{"formula": "rhombohedral BiSbSeTe2", "sg": "No. 160", "case": "nanosheet, 2-layer", "xc": "PBEsol+D3(BJ)", "remark": "doubtful", "ionization energy [eV]": 4.87}
{"formula": "tetragonal Fe2Ni9Pt", "sg": "No. 123", "xc": "TPSS", "density of states within about 0.4 eV of the Fermi level [states/eV per atom]": 0.997, "spin polarisation near the Fermi level [%]": -52.71, "largest spin moment on one atom [μB]": 2.850}
{"formula": "willemite-II trisilicon tetranitride", "case": "antimony atom occupying a silicon lattice site, 16.7% Sb doping", "observed": "undoped Si3N4 (amorphous): band gap = 5.0 eV (approximate value)", "xc": "rSCAN", "remark": "doubtful: the moment doesn't fit the electron count, so bands are partly filled on this k-mesh", "calculated widest gap near the Fermi level [eV]": 1.802, "calculated gap between filled and empty levels [eV]": 0.000}
{"formula": "rhombohedral Bi2Se4Zn", "sg": "No. 166", "case": "nanosheet, 1-layer", "xc": "PBEsol+D3", "ionization energy [eV]": 5.62}
{"formula": "monoclinic AlGa2InP4", "sg": "No. 6", "xc": "DFT (PBEsol)", "energy of mixing from GaAlP2 and GaInP2 in the Pm structure [meV/atom]": 9.195}
{"formula": "monoclinic Cd4Hg2S5Se", "sg": "No. 8", "xc": "DFT (PBEsol)", "lattice constant a [Å]": 15.36, "lattice constant b [Å]": 4.164, "lattice constant c [Å]": 9.905}
{"formula": "CdMgBr2I2", "sg": "Pmm2", "case": "S substituting for I (next to 2 Cd), 1 in 8", "xc": "PBE+D3(BJ)", "lattice constant a [Å]": 4.187, "lattice constant b [Å]": 4.170, "lattice constant c [Å]": 12.02, "mean distance from the doped site to its 2 nearest neighbours [Å]": 2.479, "change in volume per atom [%]": -2.250}
{"formula": "rhombohedral CdPbTe2(11-20) surface", "sg": "No. 166", "case": "t_film = 8.8 Å", "xc": "DFT (PBEsol)", "calculated band gap [eV]": 0.51}